Calculated properties

When the BaIr₂Sn₂ (100) surface [P4/nmm] (thickness t = 6.8 Å) is calculated with TASK, the near-Fermi-level density of states (DOS, window half-width ≈ 0.2 eV) is 0.420 states/eV per atom. We ran r²SCAN on the SnAu (110) surface [Pm3̄m] (thickness t = 7.4 Å) and found that its near-Fermi-level density of states (DOS, window half-width ≈ 0.2 eV) is 0.451 states/eV per atom. We ran HSE on LaScAl₂ [P4/mmm] and found that its near-Fermi-level density of states (DOS, window half-width ≈ 0.2 eV) is 0.407 states/eV per atom and its ⟨vF⟩ is 5.386 10⁵ m/s. We ran r²SCAN on the (100) surface of TaMo2B2 [P4/mbm] (6.1 Å film) and found that its near-Fermi-level density of states (DOS, window half-width ≈ 0.2 eV) is 0.710 states/eV per atom. We ran HSEsol on BaPd₂Al₅ [Immm] and found that its near-Fermi-level density of states (DOS, window half-width ≈ 0.2 eV) is 0.277 states/eV per atom. We ran vdW-DF-cx on the Ni₂HfSi (001) surface [Pmma] (thickness t = 12.1 Å) and found that its near-Fermi-level density of states (DOS, window half-width ≈ 0.2 eV) is 0.738 states/eV per atom. We ran HSE06+D3(BJ) on HfVSe₃Te [Cm] and found that its near-Fermi-level density of states (DOS, window half-width ≈ 0.2 eV) is 0.301 states/eV per atom, its spin polarization around the Fermi energy is 44.10 % and its largest on-site spin moment is 1.833 μ_B. We ran GGA-PBEsol on SrScAs [P4/nmm] and found that its near-Fermi-level density of states (DOS, window half-width ≈ 0.2 eV) is 0.860 states/eV per atom, its G_VRH is 22.16 GPa, its Hill-averaged Young's modulus is 50.80 GPa, its C11 is 88.37 GPa, its C12 is 17.64 GPa and its C13 is 9.80 GPa. We ran HSE12s on the (001) surface of BaPtAl2 [Cmcm] (14.6 Å film) and found that its near-Fermi-level density of states (DOS, window half-width ≈ 0.2 eV) is 0.501 states/eV per atom. When Ag₄Sn [I4/m] is calculated with HSE, the near-Fermi-level density of states (DOS, window half-width ≈ 0.2 eV) is 0.224 states/eV per atom. When the (100) surface of TaGeSb [P4/nmm] (11.1 Å film) is calculated with r²SCAN+SOC, the near-Fermi-level density of states (DOS, window half-width ≈ 0.2 eV) is 0.509 states/eV per atom. When the RuPtNi₃Al₅ (110) surface [P4mm] (thickness t = 6.3 Å) is calculated with HSE, the near-Fermi-level density of states (DOS, window half-width ≈ 0.2 eV) is 0.379 states/eV per atom.